| formula | symmetry | system | theory | result |
|---|---|---|---|---|
| Ni2Sn2Sb | P21/m | - | r2SCAN meta-GGA | density of states within about 0.2 eV of the Fermi energy 0.399 states/eV per atom |
| Ga$_4$CuAg(101) surface | P4/mmm | 6.8-Å-thick slab | DFT (PBEsol) | density of states within about 0.2 eV of the Fermi energy 0.411 states/eV per atom |
| Co$_2$CaP$_2$ | - | thin (100)-oriented layer, thickness t ≈ 8 Å (ordered-cell indices), Ba substitution at the outermost Ca sites | DFT (PBEsol) | density of states within about 0.2 eV of the Fermi energy 0.765 states/eV per atom |
| Pd$_2$PtFe$_3$(110) surface | Pmmm | 8.7-Å-thick slab | DFT (PBEsol) | density of states within about 0.2 eV of the Fermi energy 0.888 states/eV per atom; spin polarisation of the electronic states near the Fermi level -66.46 %; maximum spin magnetic moment on a single atom 3.117 μB |